Simulation summary

WC in P-6m2, Be_{C}, rich limits set by the pure elements or spontaneous vacancies, ignoring other compounds by PBEsol on r²SCAN geometries (remark: not checked against measurements) -> defect formation energy of dissolved Be, W-rich chemical potentials, bulk Be reference 3.18 eV, defect formation energy of dissolved Be, C-rich chemical potentials, bulk Be reference 3.67 eV
IrSi in Pnma, Au on Si's site by PBEsol on r²SCAN geometries (remark: not checked against measurements) -> solution energy of Au relative to bulk Au and bulk Si 3.32 eV